Simulation summary

Formula & Case & Theory & Remark & Result \\
\hline
CoCp(CO)2 adsorbed on hydroxylated monoclinic HfO2(-111), with 2.3 terminal OH, 2.3 bridging OH and 2.3 H2O per nm² & non-dissociative adsorption, θ = 0.76 nm⁻² & r²SCAN+rVV10 & not checked against measurements & adsorption energy, negative when adsorption is favourable -0.85 eV \\
Ni(dmap)2 adsorbed on Si-terminated NiSi2(111) & dmap: 1-dimethylamino-2-propoxide & rev-vdW-DF2 & this method missed its lab check & surface binding energy of the adsorbate, E_b (negative if bound) -1.50 eV; formation energy w.r.t. Ni(s) + CH₄(g) + H₂O(g) + NH₃(g) + H₂(g) 8.31 eV \\
SiH₄/C49-TiSi₂(021) (Si-terminated, a < c < b) & - & RPBE//rev-vdW-DF2 & the same calculation in rev-vdW-DF2 missed its lab check & surface binding energy of the adsorbate, E_b (negative if bound) 0.32 eV \\
N₂H₄ adsorbed on a (111) rhodium surface already carrying 1.9 acetylacetonate groups per square nanometer & 1.57 nm² cell, acac: acetylacetonate & r²SCAN+rVV10//rev-vdW-DF2 & the same calculation in rev-vdW-DF2 missed its lab check on clean surfaces; the slab's lower magnetic state isn't used & surface binding energy of the adsorbate, E_b (negative if bound) -2.32 eV \\
ZnI₂ on the (110) surface of molybdenum & - & RPBE//rev-vdW-DF2 & the same calculation in rev-vdW-DF2 missed its lab check; a bond is so stretched that an adsorbate may be little more than its pieces; some starts fell apart, so it may be short-lived & surface binding energy of the adsorbate, E_b (negative if bound) -2.29 eV; formation energy relative to Zn(s), HI(g) and H₂(g) -3.87 eV \\
TiCl₄ on hydroxylated β-Ga₂O₃(010) with 5.8 nm⁻² terminal and 5.8 nm⁻² bridging OH & non-dissociative adsorption, θ = 0.73 nm⁻² & r²SCAN+rVV10 & not checked against measurements & adsorption energy, negative when adsorption is favourable -1.85 eV \\
acetylacetone (enol) adsorbed on bare rutile SnO2(110) & coverage 0.78 per nm², intact & RPBE-D3//r²SCAN+rVV10 & depends on the slab's thickness; at best metastable, as a reacted form is lower in r2SCAN+rVV10 & adsorption energy, negative when adsorption is favourable -1.45 eV \\
SiMe4 adsorbed on dried amorphous SiO2, with strained, exposed Si and 1.4 free OH per nm² & non-dissociative adsorption, θ = 0.69 nm⁻² & rev-vdW-DF2//r²SCAN+rVV10 & the same calculation in r2SCAN+rVV10 missed its lab check; one small patch, and a learned potential made the glass; the surface is metastable, as it has a lower form & adsorption energy, negative when adsorption is favourable -0.41 eV \\
H₂O on Si(111) terminated by one OH group per surface Si atom & non-dissociative adsorption, θ = 0.87 nm⁻² & HSE06-D3//r²SCAN+rVV10 & not checked against measurements; an idealized termination & adsorption energy, negative when adsorption is favourable -0.79 eV \\
β-phase Si₃N₄(0001) with 6.0 OH and 6.0 NH per square nanometre and PH₃ adsorbed on it & non-dissociative adsorption, θ = 0.67 nm⁻² & r²SCAN+rVV10 & not checked against measurements; the surface is metastable, as it has a lower form & adsorption energy, negative when adsorption is favourable -0.33 eV \\
atomic F adsorbed on fluorinated rutile GeO2(110), with 5.6 terminal F and 5.6 bridging F per nm² & adsorbate surface density 0.93 × 10¹⁸ m⁻² & rev-vdW-DF2//r²SCAN+rVV10 & not checked against measurements; depends on the slab's thickness & adsorption energy, negative when adsorption is favourable -0.25 eV; adsorption energy relative to ½ F₂ 0.93 eV \\
CH₃CH₂CH₃ surface species on tetragonal MoSi₂(110) with Mo and Si in the outermost layer & - & r²SCAN+rVV10//rev-vdW-DF2 & the same calculation in rev-vdW-DF2 missed its lab check & surface binding energy of the adsorbate, E_b (negative if bound) -0.52 eV; formation energy (reference species: CH₄(g), H₂(g)) 0.99 eV \\
GaMe3 adsorbed on Si0.5Ge0.5(100)-(2×1), with one Cl on each dimer atom & non-dissociative adsorption, θ = 0.82 nm⁻² & RPBE-D3//r²SCAN+rVV10 & not checked against measurements; one random arrangement of the alloy; at best metastable, as a reacted form is lower in r2SCAN+rVV10 & adsorption energy, negative when adsorption is favourable -0.31 eV \\
SiF₄ on rutile TiO₂(110) with a chlorinated surface of 2.6 terminal and 2.6 bridging Cl per nm² & non-dissociative adsorption, θ = 0.87 nm⁻² & rev-vdW-DF2//r²SCAN+rVV10 & not checked against measurements; depends on the slab's thickness; at best metastable, as a reacted form is lower in r2SCAN+rVV10 & adsorption energy, negative when adsorption is favourable -0.50 eV \\
SiMeCl3 adsorbed on TiN(111), with a full layer of NH in the places of the next N & non-dissociative adsorption, θ = 1.08 nm⁻² & vdW-DF2 & not checked against measurements; an idealized termination & adsorption energy, negative when adsorption is favourable -0.42 eV \\
SiH2(NMe2)2 adsorbed on bare α-Al2O3(0001) & coverage 0.73 per nm², intact & HSE06-D3//r²SCAN+rVV10 & not checked against measurements; partly dissociated, with a bond stretched by over 18%; a bond of the surface opens & adsorption energy, negative when adsorption is favourable -3.40 eV \\